Calculated properties

1. Cu3Sb2 (P3): r2SCAN+rVV10 ΔH_f 0.02 eV per atom